Calculated properties

[HSE03] tetragonal Au5HCl4 in No. 139, at the lattice parameters of Au5HBr4: computed band gap = 1.0 eV
[GW (G₀W₀@PBE)] cubic SnMg2: computed band gap = 0.2 eV [experiment: band gap 0.33 eV (0 K, indirect)]